First-principles data

scalar-relativistic r2SCAN predicts that an isolated neutral Rb–Ag atom pair (lowest electronic state found, positive if the Ag end is positive) has a dipole moment (0.7 Å apart) of -4.47 D, a dipole moment (0.8 Å apart) of -3.24 D, a dipole moment (0.9 Å apart) of -3.08 D, a dipole moment (1 Å apart) of -3.56 D, a dipole moment (1.1 Å apart) of -4.14 D and a dipole moment (1.2 Å apart) of -4.69 D.

scalar-relativistic r2SCAN gives an isolated pair of neutral Ge and Bi atoms (lowest electronic state found, positive if the Bi end is positive) a dipole moment (0.35 Å apart) of -2.52 D, a dipole moment (0.4 Å apart) of -2.62 D, a dipole moment (0.45 Å apart) of -0.52 D, a dipole moment (0.5 Å apart) of 2.95 D, a dipole moment (0.6 Å apart) of 1.37 D and a dipole moment (0.7 Å apart) of 0.68 D.

ωB97X-D3(BJ) gives gaseous CH3CH2SSiH2OSiH2OSiH2OH a dipole moment of 2.44 D.

ωB97M-V without VV10//ωB97X-D3(BJ) predicts that gaseous V(SiH3)Cl3 (name: trichloro(silyl)vanadium) has a dipole moment of 0.87 D.

scalar-relativistic r2SCAN predicts that an isolated pair of neutral He and Tl atoms (lowest electronic state found, positive if the Tl end is positive) has a dipole moment (1.4 Å apart) of -2.10 D, a dipole moment (1.5 Å apart) of -1.82 D, a dipole moment (1.6 Å apart) of -1.56 D, a dipole moment (1.8 Å apart) of -1.11 D, a dipole moment (2 Å apart) of -0.77 D and a dipole moment (2.2 Å apart) of -0.52 D.

ωB97M-V without VV10//ωB97X-D3(BJ) predicts that gaseous HfCl3(StBu) (name: (tert-butanethiolato)trichlorohafnium) has a dipole moment of 3.01 D.

PBE0-D3(BJ) predicts that gaseous Fe(dmae)3 (dmae: 2-dimethylaminoethoxo) has a dipole moment of 0.96 D, a HOMO energy of -6.04 eV, a computed HOMO-LUMO gap of 4.71 eV, a zero-point energy of 1141.1 kJ/mol, a standard entropy at 298 K of 677 J/(mol K) and a harmonic wavenumber of the strongest infrared band of 1157 cm-1.

ωB97M-V without VV10//ωB97X-D3(BJ) predicts that gaseous Hf(MeCp)Me(OMe) (name: methoxo(methyl)(methylcyclopentadienyl)hafnium) has a dipole moment of 1.41 D.

ωB97M-V without VV10//ωB97X-D3(BJ) gives gaseous SiCl3(Me-amd) (name: trichloro(N,N'-dimethylacetamidinato)silane) a dipole moment of 7.36 D.

PBE0-D3(BJ) predicts that gaseous [CdBr2]2 has a dipole moment of 0.01 D, a HOMO energy of -8.18 eV, a computed HOMO-LUMO gap of 5.59 eV, a zero-point energy of 8.7 kJ/mol, a standard entropy at 298 K of 473 J/(mol K) and a harmonic wavenumber of the strongest infrared band of 266 cm-1.

PBE0-D3(BJ) gives gaseous [Mg(OiPr)2]2 a dipole moment of 0.29 D, a HOMO energy of -6.68 eV, a computed HOMO-LUMO gap of 5.95 eV, a zero-point energy of 1032.5 kJ/mol, a standard entropy at 298 K of 732 J/(mol K) and a harmonic wavenumber of the strongest infrared band of 1269 cm-1.

rev-vdW-DF2 predicts that gaseous Hf(C5H5)(NMe2)2Cl (from the crystal with space group P21/c, 4 formula units per primitive cell, hypothetical packing copied from the Ti analogue) has a dipole moment of 2.97 D, a mean Hf-Cl bond length of 2.397 Å, a mean Hf-N bond length of 2.025 Å and a mean Hf-C bond length of 2.509 Å.

ωB97M-V without VV10//ωB97X-D3(BJ) predicts that gaseous BCl2(NH2) (name: aminodichloroborane) has a dipole moment of 2.72 D.

PBE0-D3(BJ) predicts that gaseous Sc(N(CH3)2)3 has a dipole moment of 0.01 D, a HOMO energy of -5.62 eV, a computed HOMO-LUMO gap of 4.54 eV, a zero-point energy of 638.2 kJ/mol and a standard entropy at 298 K of 514 J/(mol K).

PBE0-D3(BJ) predicts that gaseous Sn(OtBu)4 has a dipole moment of 0.01 D, a HOMO energy of -7.60 eV, a computed HOMO-LUMO gap of 6.74 eV, a zero-point energy of 1319.0 kJ/mol, a standard entropy at 298 K of 757 J/(mol K) and a harmonic wavenumber of the strongest infrared band of 976 cm-1.

PBE0-D3(BJ) predicts that gaseous Si(OMe)3(iPr-amd) (iPr-amd: N,N'-diisopropylacetamidinato) has a dipole moment of 2.54 D, a HOMO energy of -6.27 eV, a computed HOMO-LUMO gap of 5.96 eV, a zero-point energy of 985.0 kJ/mol, a standard entropy at 298 K of 660 J/(mol K) and a harmonic wavenumber of the strongest infrared band of 1714 cm-1.

PBE0-D3(BJ) predicts that gaseous Hf(NCO)(OMe)3 has a dipole moment of 4.50 D, a HOMO energy of -7.95 eV, a computed HOMO-LUMO gap of 7.50 eV, a zero-point energy of 361.0 kJ/mol, a standard entropy at 298 K of 532 J/(mol K) and a harmonic wavenumber of the strongest infrared band of 2352 cm-1.

PBE0-D3(BJ) gives gaseous AlCl2(NHMe) a dipole moment of 2.34 D, a HOMO energy of -7.31 eV, a computed HOMO-LUMO gap of 6.40 eV, a zero-point energy of 152.3 kJ/mol, a standard entropy at 298 K of 361 J/(mol K) and a harmonic wavenumber of the strongest infrared band of 614 cm-1.

scalar-relativistic r2SCAN gives an isolated neutral Na–Tl atom pair (lowest electronic state found, positive if the Tl end is positive) a dipole moment (0.6 Å apart) of -0.89 D, a dipole moment (0.7 Å apart) of 0.14 D, a dipole moment (0.8 Å apart) of 0.35 D, a dipole moment (0.9 Å apart) of -2.69 D, a dipole moment (1 Å apart) of -1.59 D and a dipole moment (1.1 Å apart) of -4.00 D.

PBE0-D3(BJ) predicts that gaseous ReO3(OtBu) has a dipole moment of 5.13 D, a HOMO energy of -9.26 eV, a computed HOMO-LUMO gap of 6.83 eV, a zero-point energy of 357.1 kJ/mol, a standard entropy at 298 K of 439 J/(mol K) and a harmonic wavenumber of the strongest infrared band of 959 cm-1.

ωB97M-V without VV10//ωB97X-D3(BJ) predicts that gaseous Cu(O2CH) (name: (formato)copper) has a dipole moment of 3.08 D.

ωB97X-D3(BJ) gives gaseous IrH(acac)(cod)(OH) (acac: acetylacetonate, cod: 1,5-cyclooctadiene) a dipole moment of 3.20 D.

PBE0-D3(BJ) predicts that gaseous Pt(CO)3(py) (py: pyridine) has a dipole moment of 6.18 D, a HOMO energy of -6.77 eV, a computed HOMO-LUMO gap of 5.09 eV, a zero-point energy of 298.9 kJ/mol, a standard entropy at 298 K of 513 J/(mol K) and a harmonic wavenumber of the strongest infrared band of 2098 cm-1.

scalar-relativistic r2SCAN predicts that an isolated pair of neutral Be and Cd atoms (lowest electronic state found, positive if the Cd end is positive) has a dipole moment (0.4 Å apart) of -0.85 D, a dipole moment (0.45 Å apart) of -1.01 D, a dipole moment (0.5 Å apart) of -1.24 D, a dipole moment (0.6 Å apart) of -2.38 D, a dipole moment (0.7 Å apart) of -2.51 D and a dipole moment (0.8 Å apart) of -0.29 D.